[a model fitted to full electron-phonon transport (PBEsol, on bands fitted to HSE06's)] r-boron monosulfide (R-3m, rhombohedral), carriers: electrons (remark: not converged): n-type PF_max (averaged over directions, model fitted to full electron-phonon matrix elements) = 86 μW/(cm K²)
[r2SCAN+rVV10] Au5 Li5 Sb1 (P3m1, trigonal): formation energy = -0.46 eV per atom
[r²SCAN] Ca3 O8 Ta2 (211) surface (I41/a, tetragonal): specific surface energy = 0.84 J m⁻²
[r2SCAN+rVV10] Ba4 Ge12 P4 Pt3 Si4 (P-43n, cubic): volume = 21.8 Å³/atom
[r2SCAN+U] Ni1 O2 Pd1 (I4122, tetragonal): modulus of rigidity (G) = 41 GPa, elastic modulus (E) = 114 GPa
[r2SCAN+rVV10] Ca2La2TeSe3 (R-3m): mass per unit volume = 5.27 g/cc, energy relative to the most stable decomposition products = 91 meV atom⁻¹, E_coh per atom = 5.05 eV per atom, DOS at the Fermi level = 0.46 per eV per atom
[r²SCAN] Be2 C9 Si8 (P-4m2, tetragonal): formation energy = -0.28 eV per atom
[r2SCAN, at 300 K with vibrations] B5 Th1 Y1 (P21/c, monoclinic): r2SCAN volume at 300 K including vibrational effects = 13.10 Å³/atom
[r²SCAN] Au5 Si3 (C2, monoclinic): transport spin polarization (negative if minority spins dominate) = 0.00 %, minimum plasma frequency over all directions = 1.75 eV, largest principal plasma frequency = 3.45 eV, electron mean free path–resistivity product λρ_0 = 32.1 10⁻¹⁶ Ω m², resistivity–mean free path product along the most favorable axis = 20.8 10⁻¹⁶ Ω m², resistivity × electron MFP, worst axis = 69.8 10⁻¹⁶ Ω m²
[r²SCAN] MoB (Pnma), (210) surface: workfunction = 4.79 eV
[r²SCAN] In1 Ru3 Sc2 (P-3m1, trigonal): calculated band gap = 0.00 eV
[GGA-PBEsol] C1 N2 O1 Y4 (R-3m, rhombohedral): mass per unit volume = 5.84 g/cc, energy relative to the most stable decomposition products = 52 meV atom⁻¹, DOS at the Fermi level = 0.16 per eV per atom